Simulation summary

With r²SCAN, we obtain for SrCu2Sb2 [P4/nmm] a Sr 4d projected DOS at the Fermi level (states/eV per Sr atom) of 0.18, a Cu 3d projected DOS at the Fermi level (states/eV per Cu atom) of 0.14, a Sb 5s projected DOS at the Fermi level (states/eV per Sb atom) of 0.033 and a Sb 5p projected DOS at the Fermi level (states/eV per Sb atom) of 0.44.
With r²SCAN, we obtain for CoSn4 [Fdd2] a Co 3d projected DOS at the Fermi level (states/eV per Co atom) of 0.76, a Sn 5s projected DOS at the Fermi level (states/eV per Sn atom) of 0.050 and a Sn 5p projected DOS at the Fermi level (states/eV per Sn atom) of 0.36.
With r²SCAN, we obtain for Sc3Mg2Al [P4/mmm] a Sc 3d projected DOS at the Fermi level (states/eV per Sc atom) of 0.87 and an Al 3p projected DOS at the Fermi level (states/eV per Al atom) of 0.21.
Calculations on m = 7 monophosphate tungsten bronze W7O17(PO4)2 with r2SCAN+U yield a W 5d projected DOS at the Fermi level (states/eV per W atom) of 0.24, a P 3p projected DOS at the Fermi level (states/eV per P atom) of 0.002 and an O 2p projected DOS at the Fermi level (states/eV per O atom) of 0.013.